compound; space group; theory; calculated band gap by DD-RSH-CAM [eV]
magnesium nitride chloride; R-3m, #166; DD-RSH-CAM; 4.55